Computed values

Q: What does PET-OMat-S (machine-learned potential) give for Fe$_2$Co [Fd$\bar{3}$m, No. 227] (remark: without LO-TO splitting)?
A: The highest-frequency Γ mode without LO–TO splitting is 439 1/cm.

Task: estimate the PET-OMat-S (machine-learned potential) result for La$_2$Ir$_2$Au [Immm, No. 71] (remark: without LO-TO splitting).
Answer: highest-frequency Γ mode without LO–TO splitting 143 1/cm

Task: estimate the PBEsol result for Sr$_2$CaBN$_3$ [P4/mmm, No. 123] (remark: without LO-TO splitting).
Answer: highest-frequency Γ mode without LO–TO splitting 1682 1/cm

Task: estimate the r²SCAN result for Al$_3$NAs$_2$ [I$\bar{4}$m2, No. 119] (remark: without LO-TO splitting).
Answer: highest-frequency Γ mode without LO–TO splitting 514 1/cm

Task: estimate the PET-MAD-S 1.6 (machine-learned potential) result for Cd$_3$GeN [Pm$\bar{3}$m, No. 221] (remark: without LO-TO splitting).
Answer: highest-frequency Γ mode without LO–TO splitting 416 1/cm

Task: estimate the r2SCAN+D3(BJ) result for Ruddlesden-Popper Ba$_2$ZrO$_4$ (external pressure of 9 GPa) (remark: without LO-TO splitting).
Answer: highest-frequency Γ mode without LO–TO splitting 598 1/cm

Task: estimate the HSEsol result for LaCu$_2$Ga$_3$ [P6/mmm, No. 191] (remark: without LO-TO splitting).
Answer: highest-frequency Γ mode without LO–TO splitting 251 1/cm

Q: What does r²SCAN give for Sc$_2$ZnAl$_3$ [R$\bar{3}$m, No. 166] (+0.75% (0001) biaxial strain) (remark: without LO-TO splitting)?
A: The highest-frequency Γ mode without LO–TO splitting is 438 1/cm.

Task: estimate the PBEsol result for SnCd3SSe3 [R3m] (at 0.5 GPa) (remark: without LO-TO splitting).
Answer: highest-frequency Γ mode without LO–TO splitting 215 1/cm

Q: What does PBEsol give for Ga$_3$AlP$_3$Sb [R3m, No. 160] (keeping the Ga$_3$AlP$_3$As lattice) (remark: without LO-TO splitting)?
A: The highest-frequency Γ mode without LO–TO splitting is 475 1/cm.

Task: estimate the HSE12 result for magnesium nitride [P6$_3$/mmc, No. 194] (-0.75% (0001) biaxial strain) (remark: without LO-TO splitting).
Answer: highest-frequency Γ mode without LO–TO splitting 698 1/cm

Q: What does PET-OMAD-S+D3(BJ) (machine-learned potential) give for HgF2 [Pnma] (remark: without LO-TO splitting)?
A: The highest-frequency Γ mode without LO–TO splitting is 375 1/cm.